First-principles data

formula, case, theory, remark, C_Q (e²qQ/h) of ¹⁷O [MHz]
amorphous form of InGaZnO4, "O atom (bonded to 2 Ga and 2 Zn; to 2 Ga and 1 Zn without the defect; 3.35 Å from the defect) at interstitial H (charge -1; as a hydroxyl; nearest metals Ga at 2.4 Å, Ga at 2.4 Å, Zn at 2.6 Å, Zn at 3.1 Å and Zn at 3.1 Å)", HSE06 on r2SCAN geometries, "such values missed their lab check; a learned potential made the glass; metals trap two of the electrons, and in HSE06 such forms are almost never as stable as charge +1; includes a lasting rearrangement of the glass", -3.47